rock-salt GaN | PBE | low-frequency dielectric constant: 77.7 [experiment: GaN (P63mc): static permittivity 8.9 (300 K)]
Ni7Ga2Ge2 (space group P-6m2) | PBE | unit-cell edge length a: 3.988 Å | cell length c: 9.961 Å
SnZrSr2O6 (space group No. 25), on the lattice of Ca2ZrSnO6 | HSE06@PBE | calculated smallest valence-to-conduction band gap at the same k-point: 4.988 eV
cubic CsGeI3 | SCAN (remark: doubtful: it includes the strain energy of another functional's geometry) | ΔEf: -1.06 eV/atom
NbTaO5 (space group No. 31), +3% biaxial strain in the (001) plane, other dimensions held | PET-OMat-S (machine-learned potential) | ΔE vs. the undeformed cell: 24.22 meV atom⁻¹ | average in-plane stress (tensile positive): 8.079 GPa
lanarkite (Pb2SO5), -1% uniaxial strain along [010] | MACE-MPA-0 (machine-learned potential) | ΔE vs. the undeformed cell: 0.276 meV atom⁻¹ | axial stress under uniaxial loading (tensile positive): -0.530 GPa
Hg2OI (space group No. 15) | PBE+D3(BJ) | calculated band-gap energy: 0.86 eV
GeSi7C7Sn (space group No. 156), -0.5% uniaxial strain along [0001] | MACE-MPA-0 (machine-learned potential) | ΔE vs. the undeformed cell: 0.220 meV atom⁻¹ | axial stress under uniaxial loading (tensile positive): -1.154 GPa
TaNb4VN6 (space group P-6) | r2SCAN | average DOS within approximately ±0.4 eV of the Fermi level: 0.196 states/eV per atom
C54 TiSi2, +1% uniaxial strain along [010] | LDA | average DOS within approximately ±0.2 eV of the Fermi level: 0.370 states/eV per atom | ΔE vs. the undeformed cell: 1.365 meV atom⁻¹ | axial stress under uniaxial loading (tensile positive): 3.227 GPa
SnRu3YSi (space group No. 187) | PET-OMat-S (machine-learned potential) | atomic volume: 18.1 A^3/atom
NiFe3B4 (space group No. 31), +2.25% biaxial strain in the (100) plane, other dimensions held | PBEsol (remark: doubtful) | ΔE vs. the undeformed cell: 15.76 meV atom⁻¹
SnMg14Sb (space group No. 38) | PBEsol | atomic volume: 22.8 A^3/atom
InS (space group P63/mmc), started as NiAs type | PBE+D3(BJ) | density: 5.494 g cm⁻³ | ⟨dNN⟩: 2.820 Å | unit-cell edge length a: 3.818 Å | cell length c: 7.033 Å | shortest In–X distance (X any atom): 2.820 Å [experiment: InS (Pnnm): density 5.18 g/cm³]
PbZnAg2S4 (space group No. 121) | SevenNet-0 (machine-learned potential) | VRH shear modulus G: 6.95 GPa | Young's modulus (Voigt–Reuss–Hill average): 20.03 GPa | elastic stiffness constant C11: 62.75 GPa | elastic stiffness constant C12: 54.72 GPa | elastic stiffness constant C13: 53.65 GPa | elastic stiffness constant C33: 61.59 GPa
GeC (space group No. 194), at 0.5 GPa | rSCAN | calculated smallest valence-to-conduction band gap at the same k-point: 0.763 eV
Al6PAs5 (space group No. 156) | PBEsol | calculated smallest valence-to-conduction band gap at the same k-point: 1.935 eV
ordered Ta0.5Nb0.5O2 (space group No. 47), +1.2% uniaxial strain along [010] | PBEsol | atomic volume: 11.8 A^3/atom
Sn3Mo2S10 (space group No. 12), -1.2% uniaxial strain along [010] | rev-vdW-DF2 | longest Sn–X distance (X = first-shell neighbor): 2.616 Å | mean strain normal to the load axis: 0.462 %
InVP2Br2 (space group Pm) | PBE+D3(BJ) | density: 5.088 g cm⁻³ | ⟨dNN⟩: 2.505 Å | unit-cell edge length a: 5.464 Å | lattice constant b: 3.513 Å | cell length c: 6.595 Å | β (conventional cell): 92.47 °
TaScO4 (space group No. 115), at 4.5 GPa | LDA | calculated band-gap energy: 2.47 eV
ZrTaV2N4 (space group R-3m) | PBEsol | density: 9.080 g cm⁻³ | ⟨dNN⟩: 2.117 Å | unit-cell edge length a: 3.053 Å | cell length c: 29.23 Å | V-site bond length averaged over the 6 nearest neighbours: 2.098 Å
ordered Ge0.125Si0.875 (space group No. 115) | r2SCAN (remark: without LO-TO splitting) | highest Γ-point phonon frequency: 509 cm^-1
MnFePtNi (space group P4mm) | PBEsol | ΔEf: -0.06 eV/atom